Computed values

formula  symmetry  functional  result
rhombohedral SrGe7P12  #148  DFT (r2SCAN)  electron DOS mass mde 3.0 m_e; electron effective density of states (Nc) at 300 K 1.3e+20 per cm³; energy of the next conduction band above the lowest one 0.16 eV; hole mass 0.61 m_e; hole density-of-states effective mass 1.3 m_e; effective valence band density of states (300 K) 3.6e+19 per cm³
Ca2GeTe3  Immm  r²SCAN+rVV10  centre of gravity of the occupied Te 5p states with respect to the top of the valence band -1.70 eV
monoclinic K3HSe2O8  #15  DFT (r2SCAN)  average K Bader charge 0.89 e; average H Bader charge 0.63 e; average Se Bader charge 2.93 e; average O Bader charge -1.15 e
monoclinic NiTlO3  #14  r²SCAN+U  average electron effective mass 0.76 m_e
monoclinic Al2CaGeO6  #15  DFT (r2SCAN)  avg. Bader vol. (Ca) 12.4 Å^3; avg. Bader vol. (Al) 3.4 Å^3; avg. Bader vol. (Ge) 8.1 Å^3; avg. Bader vol. (O) 15.8 Å^3
trigonal AgAsSeO6  #149  DFT (r2SCAN)  K0 100 GPa
cubic Mn2AgS4  #227  DFT (r2SCAN)  small-sphere absorption in water over the 400–700 nm range 16 μm²/μm³; small-sphere absorption in water over the 700–1350 nm range 11 μm²/μm³
orthorhombic TlCs  #70  DFT (r2SCAN)  hole eff. mass (a direction) 0.59 m_e; m*h,b 2.5 m_e; c-axis hole effective mass 14 m_e